tetragonal NaAlTe₂ (sodium aluminum telluride) [I4/mcm, No. 140], -1.5% biaxial strain in the (001) plane | PBEsol | strain energy per atom 2.633 meV per atom | average in-plane normal stress (+ tensile, − compressive) -0.888 GPa
orthorhombic intermetallic TiW₄ [Fmmm, No. 69], +0.8% biaxial strain in the (001) plane | PET-OMat-S (machine-learned potential) | strain energy per atom 2.589 meV per atom | average in-plane normal stress (+ tensile, − compressive) 3.130 GPa
monoclinic CoNiGeSi [P2₁, No. 4], +3.6% uniaxial strain along [010] | PET-OMAD-S (machine-learned potential) | strain energy per atom 6.717 meV per atom | uniaxial stress (tension positive) 4.892 GPa
zinc-blende GaN [F-43m], +2% biaxial strain in the (001) plane | PBEsol | strain energy per atom 6.990 meV per atom | average in-plane normal stress (+ tensile, − compressive) 4.801 GPa
MoFe2B4 [Immm], +0.75% uniaxial strain along [001] | MACE-MPA-0 (machine-learned potential) | strain energy per atom 0.668 meV per atom | uniaxial stress (tension positive) 3.449 GPa
Pb2Sn8Se5Te5 [Cm], -0.8% biaxial strain in the (001) plane | PET-MAD-S 1.6 (machine-learned potential) | strain energy per atom 0.694 meV per atom | average in-plane normal stress (+ tensile, − compressive) -0.464 GPa
LaSb5O12 [R-3m], +1.5% biaxial strain in the (0001) plane, other dimensions held | PET-OMat-S (machine-learned potential) | strain energy per atom 5.023 meV per atom | average in-plane normal stress (+ tensile, − compressive) 3.532 GPa
monoclinic aluminium tantalate [C2/m, No. 12], +3% shear strain between [010] and [001] | SevenNet-l3i5+D3(BJ) (machine-learned potential) | strain energy per atom 2.153 meV per atom | shear stress 1.932 GPa
rhombohedral intermetallic Ni₃Al₄ [R-3m, No. 166], +2.25% shear strain between [0001] and [1-100] | PET-MAD-S 1.6 (machine-learned potential) | strain energy per atom 1.562 meV per atom | shear stress 1.758 GPa
NaNbO3 [R3c], +2.4% biaxial strain in the (0001) plane | WC | strain energy per atom 9.818 meV per atom | average in-plane normal stress (+ tensile, − compressive) 5.231 GPa
hexagonal DyLaRu₆C₄ (dysprosium lanthanum ruthenium carbide) [P6/mmm, No. 191], +3.6% biaxial strain in the (11-20) plane, other dimensions held | PET-OMat-S (machine-learned potential) | strain energy per atom 55.16 meV per atom | average in-plane normal stress (+ tensile, − compressive) 17.44 GPa
orthorhombic ordered Zr₀.₂₅Ti₀.₇₅O₂ [C222, No. 21], +0.8% biaxial strain in the (010) plane | GFN1-xTB (tight binding) | strain energy per atom 0.839 meV per atom | average in-plane normal stress (+ tensile, − compressive) 1.562 GPa
orthorhombic ordered Cd₀.₅Hg₀.₅Se₀.₅Te₀.₅ [Pmm2, No. 25], -2% biaxial strain in the (001) plane | PET-OMat-S (machine-learned potential) | strain energy per atom 3.282 meV per atom | average in-plane normal stress (+ tensile, − compressive) -0.802 GPa
tetragonal intermetallic TaCuAl₂ [I4/mmm, No. 139], +3.38% shear strain between [100] and [001] | EAM (force field) | strain energy per atom 1.937 meV per atom | shear stress 1.185 GPa
CuPt-ordered InAlP2 [R3m], -3% biaxial strain in the (0001) plane | GFN1-xTB (tight binding) | strain energy per atom 18.59 meV per atom | average in-plane normal stress (+ tensile, − compressive) -4.358 GPa
trigonal Cd₂HgTe₃ (cadmium mercury telluride) [P3m1, No. 156], +0.75% shear strain between [1-100] and [11-20] | r2SCAN | strain energy per atom 0.117 meV per atom | shear stress 0.121 GPa
tetragonal thallium tetrafluoroaluminate [I4/mcm, No. 140], +0.75% biaxial strain in the (110) plane | PET-OMat-S (machine-learned potential) | strain energy per atom 0.615 meV per atom | average in-plane normal stress (+ tensile, − compressive) 0.875 GPa
monoclinic SnSi₃CGe₃ [Cm, No. 8], +1.5% biaxial strain in the (100) plane, other dimensions held | PET-OMat-S (machine-learned potential) | strain energy per atom 5.492 meV per atom | average in-plane normal stress (+ tensile, − compressive) 2.808 GPa
Li9Ge4 [P63/mmc], +2.25% shear strain between [1-100] and [11-20] | PET-OMAD-S (machine-learned potential) | strain energy per atom 0.484 meV per atom | shear stress 0.453 GPa
stannous oxide, two-dimensional crystal, -0.5% uniaxial strain along a shortest lattice vector | PBEsol | strain energy per atom -0.023 meV per atom | uniaxial stress as force per unit width (positive for tension) 0.091 N/m
monoclinic AsPN₂Cl₄ [Cm, No. 8], +4.5% uniaxial strain along [010] | PET-MAD-S 1.6+D3(BJ) (machine-learned potential) | strain energy per atom 1.437 meV per atom | uniaxial stress (tension positive) 0.431 GPa
tetragonal cadmium diarsenide [I4₁22, No. 98], +2% biaxial strain in the (001) plane | CHGNet 0.3.0 (machine-learned potential) | strain energy per atom 1.274 meV per atom | average in-plane normal stress (+ tensile, − compressive) 0.367 GPa
TiTaW2 [P-3m1], +1% uniaxial strain along [11-20] | PET-OMAD-S (machine-learned potential) | strain energy per atom 0.656 meV per atom | uniaxial stress (tension positive) 1.335 GPa
monoclinic La₅N₄Sb [C2/m, No. 12], -1.5% biaxial strain in the (010) plane | PET-OMat-S (machine-learned potential) | strain energy per atom 3.490 meV per atom | average in-plane normal stress (+ tensile, − compressive) -1.518 GPa